First-principles data

[r2SCAN] InGaZnO₄ in the amorphous state, O atom (bonded to 1 Ga and 2 Zn; 3.77 Å from the defect) at an O vacancy (charge +2; the missing O was bonded to 2 In and 1 Zn; nearest metals In at 1.9 Å, In at 2.3 Å, Zn at 2.4 Å, Ga at 3.4 Å and Ga at 3.5 Å) (remark: not checked against measurements; a learned potential made the glass; includes a lasting rearrangement of the glass; without the cell's charged background, about 0.2 eV higher per unit of positive charge; with the core hole its sign may differ): O 1s binding energy shift in the initial-state approximation, relative to the O mean in the pristine film = 0.56 eV, O 1s binding energy shift in the initial-state approximation, relative to the same atom without the defect = 0.32 eV